We ran MACE-MPA-0 (machine-learned potential) on tetragonal LaBiAl₂O₆ in I4mm, No. 107 (remark: doubtful: the cell and its end members may not have kept one structure) and found that its E_mix (ref. BiAlO₃ and LaAlO₃, both P4mm) is 26.99 meV atom⁻¹.